Simulation summary

According to DFT-PBE, a (11-20)-oriented ordered InP0.5As0.5 surface (space group R3m, no. 160) (film 4.3 angstroms in thickness) has an E_vac − E_VBM of 5.25 eV. According to PBE+D3(BJ), a (11-20)-oriented ordered In0.5Ga0.5As surface (space group R3m, no. 160) (film 10.6 angstroms in thickness) has an E_vac − E_VBM of 4.81 eV.